Simulation summary

CsI2Cl in R-3m by r2SCAN0 => excess enthalpy over a mechanical mixture of R-3m CsCl3 and R-3m CsI3 139.2 meV atom⁻¹